Within PBEsol at r2SCAN's lattice, N on Si's site in diamond cubic Si (Fd-3m) (charge -1, C3v symmetry) is found to have a mean distance from N to 3 Si neighbours (for the defect's N, 64-site cell, one k-point) of 1.841 Å.